Calculated properties

r2SCAN+rVV10 gives the reaction C8H18O3P* + H2 → OctPO3H2 + H* at a full inhibitor layer of octylphosphonic acid (bound by OctPO3H2 → PC8H18O3* + ½ H2; 5.4 per nm²) on clean Cu(111) surface (slab cell with a surface area of 1.48 nm²) (remark: this method missed its lab check on layers' densities and losses; other bonds change too) a reaction energy (from the separated reactants to the separated products) of 1.65 eV and a desorption energy of the gaseous product of 1.27 eV.
transition-state theory on optB88-vdW//r2SCAN+rVV10 gives the reaction C3H7O* + H2O → iPrOH + OH* at a full inhibitor layer of isopropanol (bound by iPrOH → C3H7O* + ½ H2; 3.8 per nm²) on clean Ru(0001) surface (supercell area 1.57 nm², p_gas = 10 Pa) (remark: r2SCAN+rVV10 missed its lab check on layers' densities and losses; a lower path may exist; a structure isn't fully relaxed) a log10 of the reverse rate constant in s⁻¹ (250 °C) of 10.5 and a log10 of the reaction probability per collision (250 °C) of -5.2.
r2SCAN+rVV10 predicts that the reaction Mo(CO)6 → MoC6O6* (in which its C bonds to the surface's O) on bare amorphous HfO2 (1.19 nm² cell) (remark: one patch of a glass that a learned potential made) has a Bader charge of the reacting C atom at the transition state of 1.02 e.
transition-state theory on rev-vdW-DF2//r2SCAN+rVV10 predicts that the reaction HfCl4 → HfCl3* + Cl* at a full inhibitor layer of (dimethylamino)trimethylsilane (bound by SiMe3(NMe2) → SiC3H9* + C2H6N*; 1.2 per nm²), less one molecule per cell, on W(110), with half a layer of O in threefold hollows (2×1) (1.70 nm² cell, gas at 10 Pa) (remark: not checked against measurements; with estimated vibrations) has a Arrhenius activation energy of the reaction from the adsorbed state (250 °C) of 0.10 eV, a log10 of the rate constant of the reaction from the adsorbed state in s⁻¹ (250 °C) of 12.1, a log10 of the reverse rate constant in s⁻¹ (250 °C) of 12.1 and a log10 of the forward rate per site in s⁻¹, ignoring the reverse reaction (250 °C) of 4.1.
rev-vdW-DF2//r2SCAN+rVV10 gives H2 adsorbed on TiN(111), with a full layer of O in the places of the next N, and H on one O in three, carrying the product of O-H* + CoCp(CO)2 → O-Co(CO)2* + CpH (slab cell with a surface area of 0.93 nm²) (remark: not checked against measurements; includes a rearrangement of the surface; the precursor's own reaction is doubtful) a molecular adsorption energy (negative if bound) of -0.24 eV.
transition-state theory on HSE06-D3(BJ)//r2SCAN+rVV10 gives the reaction OH* + Si(nBu)(OH)3 → C4H11O3Si* + H2O (Si(nBu)(OH)3 = butyltrihydroxysilane) on methylated a-SiO2 representing SiOCH, with surface densities of 2.8 nm⁻² for Si-CH3 and 1.4 nm⁻² for OH (supercell area 1.45 nm², p_gas = 10 Pa) (remark: r2SCAN+rVV10 missed its lab check on sticking probabilities; one patch of a glass that a learned potential made; the slab may have a lower form) a log10 of the rate constant of the reaction from the adsorbed state in s⁻¹ (250 °C) of -2.2.
transition-state theory on r2SCAN+rVV10 predicts that the reaction CoCp(CO)2 → C7H4CoO2* + H* (by C-H scission; CoCp(CO)2 = dicarbonyl(cyclopentadienyl)cobalt) on clean Mo(110) surface (supercell area 1.12 nm², p_gas = 10 Pa) (remark: this method missed its lab check on sticking probabilities; with estimated vibrations) has a log10 of the reverse rate constant in s⁻¹ (250 °C) of 5.5 and a log10 of the reaction probability per collision (250 °C) of 0.0.